* the reaction TiHCpCl2* → TiCpCl2* + H* on Al-terminated Al3Ti(110): harmonic transition-state theory on optB88-vdW//rev-vdW-DF2 (remark: the same calculation in rev-vdW-DF2 missed its lab check on barriers) log10 of the forward rate constant in s⁻¹ (200 °C) 7.8, log10 of the forward rate constant in s⁻¹ (300 °C) 8.8, log10 of the forward rate constant in s⁻¹ (400 °C) 9.4, log10 of the backward rate constant in s⁻¹ (300 °C, per site at unit coverages) 9.8
* the reaction CHOH* → CH* + OH* on Mo(110): harmonic transition-state theory on rev-vdW-DF2 (remark: this method missed its lab check on barriers) log10 of the forward rate constant in s⁻¹ (200 °C) 11.5, log10 of the forward rate constant in s⁻¹ (300 °C) 11.9, log10 of the forward rate constant in s⁻¹ (400 °C) 12.1, log10 of the backward rate constant in s⁻¹ (300 °C, per site at unit coverages) -7.8
* reaction C2* → 2 C* on Al/Sc-terminated Al3Sc(111) precovered with 13.8 Al per nm², slab cell with a surface area of 1.16 nm²: harmonic transition-state theory on RPBE//rev-vdW-DF2 log10 of the forward rate constant in s⁻¹ (200 °C) 9.8, log10 of the forward rate constant in s⁻¹ (300 °C) 10.4, log10 of the forward rate constant in s⁻¹ (400 °C) 10.8, log10 of the backward rate constant in s⁻¹ (300 °C, per site at unit coverages) 1.9
* bond scission of adsorbed Zn(C₂H₅)F that gives Zn(C₂H₅)* and F* on tungsten (110): harmonic transition-state theory on optB88-vdW//rev-vdW-DF2 (remark: the same calculation in rev-vdW-DF2 missed its lab check on barriers; an adsorbate has partly split; no saddle, as the path falls straight to the products) log10 of the forward rate constant in s⁻¹ (200 °C) 12.4, log10 of the forward rate constant in s⁻¹ (300 °C) 12.3, log10 of the forward rate constant in s⁻¹ (400 °C) 12.3